monoclinic zirconium(IV) oxide (P2_1/c, No. 14), (Ge_Zr + V_O) complex, charge +1, spin 1/2, on the O site with 3 Zr at a mean 2.09 Å, about C1 symmetry, nucleus: O with 1 Ge at 1.96 Å and 2 Zr at 2.09 to 2.11 Å, 1.96 Å from the atom with the most spin
functional: r2SCAN on HSE06 geometries
remark: this charge is never the stable one
¹⁷O NQCC: -2.82 MHz
net spin within the atom's Voronoi cell: 0.114 electrons

monoclinic hafnium(IV) oxide, (Sn_Hf + Sn_Hf) complex, charge -1, spin 1/2, about C1 symmetry, nucleus: O with 3 Hf at 2.12 to 2.20 Å and 1 Sn at 2.36 Å, 2.36 Å from the atom with the most spin
functional: DD-PBE0 on HSE06 geometries
remark: this charge is never the stable one; the sign means little, as η is near 1
¹⁷O NQCC: -0.70 MHz

α-aluminum(III) oxide (R-3c, No. 167), Au_Al defect, charge +1, spin 1/2, about C1 symmetry, nucleus: O with 3 Al at 1.84 to 2.00 Å and 1 Au at 2.16 Å, 2.16 Å from the atom with the most spin
functional: DD-PBE0 on HSE06 geometries
remark: the sign means little, as η is near 1
¹⁷O NQCC: 3.07 MHz

ordered Hf0.5Zr0.5O2 (Pc, No. 7), (Al_Hf + H_i) complex, polar orthorhombic phase, Hf and Zr in alternate (001) planes, charge -1, spin 1/2, about C1 symmetry, nucleus: O with 2 Hf at 2.13 to 2.26 Å and 2 Zr at 2.15 to 2.21 Å, 2.21 Å from the atom with the most spin
functional: DD-PBE0 on HSE06 geometries
remark: this charge is never the stable one; the sign means little, as η is near 1
¹⁷O NQCC: 1.06 MHz